Calculated properties

DFT-r2SCAN gives LaMg2Ni (Cmcm, #63) a magnetic moment per atom of 0.0 Bohr magnetons per atom.

HSE06+D3 gives ZrSe15O32 (Cm, #8) a magnetic moment per atom of 0.0 Bohr magnetons per atom.

DFT-r2SCAN predicts that Fe7Rh (P-6m2, #187) has a maximum local moment m_max of 2.97 Bohr magnetons, a J_s of 2.40 T and a modulus of the electron spin polarization P(E_F) of 66 %.

DFT-r2SCAN gives MoCr7 (R-3m) a maximum local moment m_max of 2.50 Bohr magnetons, a J_s of 0.00 T, a modulus of the electron spin polarization P(E_F) of 0.00 % and an energy change from FM to the most stable non-FM ordering of -257 meV per magnetic atom.